Calculated properties

compound	symmetry	system	method	formation energy [eV]
Cs2Au2SnS4	Fddd	neutral Au vacancy, 36-atom cell, from the pure elements	r2SCAN+D3(BJ)-ATM	1.71